Calculated properties

At the DD-PBE0 level, magnesium zinc sodium fluoride (MgZnNa$_2$F$_6$) (space group No. 225) shows a calculated band gap of 11.26 eV.
At the hybrid DFT (HSE06) level, ramsdellite titania (at 20 GPa) shows a calculated band gap of 3.48 eV. As measured, TiO2 (phase not stated) at ambient pressure has a band gap of 3.0 eV (298 K).